Cu2ZnIn2S5 (Cm) by QSGW with the vertex => vertex-corrected QSGW band gap 1.38 eV, minimum direct band gap from QSGW with vertex corrections 1.38 eV
YGeTe3 (R-3) by r2SCAN+rVV10 => calculated energy gap 1.01 eV